- Mg3O5Zn2 in R-3m, +1.12% shear strain between [1-100] and [11-20]: vdW-DF2 E_strained − E_unstrained 0.330 meV per atom, τ 0.966 GPa
- O9Pb3SnTi2 in Cm: MACE-MPA-0 (machine-learned potential) minimum optical phonon frequency ω_min at the Γ point (imaginary modes negative) 40.43 cm⁻¹
- ScTiO3 in R-3c: DFT-r2SCAN (remark: doubtful: it includes the strain energy of another functional's geometry) ΔEf -3.35 eV/atom
- AlGaInP3 in Imm2: PBE+D3(BJ) harmonic mean of the directional hole effective masses 0.236 m0, Voigt–Reuss–Hill shear modulus 42.18 GPa, aggregate Young's modulus Y (VRH) 107.2 GPa, Poisson's ratio (Hill) 0.271, theoretical Vickers hardness (Hv, empirical model) 6.370 GPa
- Al4Ni3 in R-3m: PET-MAD-S 1.6 (machine-learned potential) cell volume per atom 13.0 Å^3/atom
- CSi4Sn in P3m1, +0.8% biaxial strain in the (0001) plane: MACE-MPA-0 (machine-learned potential) (remark: doubtful: it relaxed to a cell whose proportions differ from the given one's by over 8%) cell volume per atom 18.6 Å^3/atom
- CdO7Si2Sn in C2: SevenNet-0 (machine-learned potential) bulk modulus K 143 GPa
- TaS2, sheet, +2% biaxial strain in its plane: DFT-PBE minimum optical phonon frequency ω_min at the Γ point (imaginary modes negative) 201.8 cm⁻¹